Calculated properties

Rb3CdH5 (I4/mcm), in the Cs3CdH5 lattice; HISS; calculated band gap 4.57 eV
ordered MgSnP1.5As0.5 (C2), +2.25% equibiaxial strain in (001); r2SCAN; lowest optical phonon at the zone centre (negative if imaginary) 84.41 cm⁻¹